First-principles data

[BLYP] Pb5STe4 [Immm]: formation energy = -0.5 eV/atom
[HSE06] monoclinic AsSc2Te [C2/m]: volume = 23 Å³/atom
[AM05] monoclinic BaCuScSe3 [P2_1/m] (remark: doubtful: it includes the strain energy of another functional's geometry): formation energy = -1.6 eV/atom
[HSE06] MgCd5S2Te4 [Cm], neutral Mg interstitial, 24-atom cell, from the pure elements: formation energy = 0.9 eV